Calculated properties

With CAM-B3LYP, we obtain for InGa3NP2As (space group Pmm2) (+3% biaxial strain in the (001) plane) a calculated band-gap energy of 3.2 eV.